DFT results

1. α-quartz SiO₂(101̄0) with 7.6 × 10¹⁴ vicinal silanols cm⁻², etch step (*O)3Si(OH) + H2O(g) + H2O(g) → (*O)2Si(OH)2 + *OH + H2O(g) (H2O breaking the Si-O back bond, with a second H2O as the proton's relay), 1.31 nm² surface cell: r2SCAN+rVV10 position of the slab's highest filled level prior to reaction, with the vacuum level set to zero -8.50 eV, E_LUMO (slab, before reaction, vs. vacuum) -2.06 eV, vacuum-aligned highest occupied level of the product slab, free of gaseous products -7.97 eV, lowest unoccupied orbital energy ε_LUMO of the slab relative to E_vac (post-step, any volatile product removed) -1.70 eV